| Crystal | Symmetry | Theory | Incompressibility [GPa] |
|---|---|---|---|
| LiCaYMg3N4 | P3m1, trigonal | r2SCAN+rVV10 | 120 |
| LiNi15Si6Te6 | P-31m | r2SCAN | 67 |
| CsTaMoSe2S2 | Pmm2, orthorhombic | r2SCAN+rVV10 | 52 |
| Gd5Sc3O12 | R-3, rhombohedral | r2SCAN | 154 |
| Ba2La5MgGa12 | R-3m, rhombohedral | r2SCAN+rVV10 | 50 |
| InSeF | C2/m | r2SCAN+rVV10 | 30 |
| NaGdZn6Ni12O32 | Cm, monoclinic | r2SCAN+U | 160 |
| BaHfGe2O7 | P21/c | r2SCAN | 64 |
| RbYTi2O6 | P4/mmm, tetragonal | PBEsol | 82 |
| Ni2Cu5Sn4Sb4 | Cm | r2SCAN | 90 |
| ReCoP | Pnma, orthorhombic | r2SCAN | 290 |
| KNaBa2B12Se2 | C2221, orthorhombic | r2SCAN | 71 |
| BaZn3O4 | P3121, trigonal | r2SCAN+rVV10 | 122 |
| TiV5W3Ag | P4/nmm | PBEsol | 201 |
| CoGa5(BO3)6 | P-3, trigonal | r2SCAN | 219 |
| CaRuSi | P4/nmm, tetragonal | r2SCAN | 73 |
| Cs2Be17FeHf18Te18 | C2 | r2SCAN+rVV10 | 31 |
| Ru4Zn2Si3 | R-3m, rhombohedral | r2SCAN | 194 |
| Zr2Si3 | Pmma, orthorhombic | r2SCAN | 136 |
| VO2F | Cc, monoclinic | r2SCAN+rVV10 | 40 |
| Sr4SiTeS | I212121, orthorhombic | r2SCAN+rVV10 | 33 |
| Ba4Tb8Rh14Ir9 | P2/m, monoclinic | r2SCAN | 125 |
| Ba13Ta16O48 | P4/mmm, tetragonal | r2SCAN | 202 |
| TaPt7 | P4/mmm | r2SCAN | 276 |